## α-cristobalite SiO2(101) with 4.9 single silanols per nm², N atom (in C9H16HfN2; bonded to 2 C and Hf; accepting an H bond from O) of the adsorbed product of the step O-Hf(C5H5)(NMe2)2* + H → O-Hf(C5H5)(NMe2)(NMeCH2)* + H2 (earlier: HfCp(NMe2)3 binds at O-H and loses NMe2 as HNMe2), coverage 0.61 per nm²
HSE06 ΔSCF on r2SCAN+rVV10 geometries results
remark: its lab check passed, but had no case like this; the product may have lower forms
N 1s binding energy (referenced to the vacuum level of the adsorbate-free surface, calibrated to one measured line): 403.57 eV

## amorphous Si3N4 surface with 4.3 NH2 and 4.3 NH groups per nm², surface N atom (bonded to 3 Si; 3.7 Å below the adsorbate-free surface's top heavy atom) beside intact adsorbed Zr(NMe2)4, coverage 0.86 per nm²
PBEsol ΔSCF on r2SCAN+rVV10 geometries results
remark: its lab check passed, but had no case like this; one small patch, and a learned potential made the glass; the surface is metastable, as it has a lower form; partly dissociated, with a bond stretched by over 18%; a bond of the surface opens
N 1s binding energy (referenced to the vacuum level of the adsorbate-free surface, calibrated to one measured line): 401.34 eV
EB(N 1s) − EB(substrate N 1s): 0.17 eV